formula & system & functional & remark & increase in resistance-area product over the clean boundary [fΩ m²] & RA product [fΩ m²] & mean electron reflection probability [%] & G/A (Landauer) [×10¹⁵ S/m²] \\
\hline
N at the Σ3 (112)[1-10] symmetric tilt grain boundary (coherent twin) in bcc Mo & interstitial, 1.37 solute atoms per nm² & PBEsol + Landauer transport & the same calculation in r2SCAN missed its lab check on pure metals' clean boundaries & 0.055 & 0.697 & 46.4 & 0.6654 \\